Computed values

formula; space group; case; theory; isotropic HFCC of titanium-47 [MHz]; ⁴⁷Ti anisotropic hyperfine coupling b (A∥ = a + 2b) [MHz]; quadrupole coupling constant eQV_zz/h for titanium-47 [MHz]; ηQ; spin density integrated over the atom's Voronoi cell [electrons]
rutile TiO2; P42/mnm; Ga on Ti's site, charge 0, spin 1/2, about C1 symmetry, nucleus: Ti with 6 O at 1.91 to 2.02 Å, 4.57 Å from the atom with the most spin; HSE06; -0.28; -0.14; -17.9; 0.27; 0.000